Simulation summary

Formula	Symmetry	System	Functional	Remark	Enthalpy of formation [eV atom⁻¹]	observed
CrMnO₄	Cmmm	-	revPBE	doubtful: it includes the strain energy of another functional's geometry	-1.6	-
HfN₆Ta₃W₂	Pmm2	-	PBE	-	-0.7	-
Cu₇InO₄	C2/m	-	optB88-vdW	-	-0.5	-
Ir4GeSi3	Pm	-	revPBE	-	-0.6	-
gallium monophosphide	-	-	PBEsol	-	-0.4	formation enthalpy = -102 kJ/mol (cubic)
weberite-type Gd₃O₇Ta	C222₁	-	PBE+U	-	-3.8	-
In3NPAs	P3m1	-	PBEsol	-	0.0	-
SnGeSe2	-	sheet	PBEsol	doubtful: it includes the strain energy of another functional's geometry	-0.2	-
KO₆YZr₂	Amm2	-	PBE	-	-3.1	-
MoN₂Ti	P-6m2	P-6m2 order with 6% unlike pairs	PET-MAD-S 1.6 (machine-learned potential)	-	-1.1	-
HfSi2C2Sn	Imm2	-	PBE	-	0.0	-
AlAs₃AuIn	Cm	-	PET-OMat-S (machine-learned potential)	-	-0.1	-
CoMg₃O₄	Pm	-	PBEsol	-	-2.1	-
N₂NbTi	P4/mmm	-	r²SCAN	doubtful: it includes the strain energy of another functional's geometry	-1.5	-
GeSeSn₂Te₂	P-3m1	-	PET-MAD-S 1.6 (machine-learned potential)	-	-0.2	-
GeHgTe₂	R-3m	-	PET-MAD-S 1.6 (machine-learned potential)	-	0.0	-